First-principles data

According to r2SCAN meta-GGA, ordered Zr₂Se₀.₅S₀.₅ in C2/m has a formation enthalpy of -1.13 eV per atom.